Computed values

Crystal & Symmetry & Method & Remark & Energy of mixing from KCaBr3 and KCaI3 in the Cmcm structure [meV/atom] \\
\hline
K2Ca2IBr5 & Amm2, orthorhombic & SCAN & doubtful: it includes the strain energy of another functional's geometry & 9.524 \\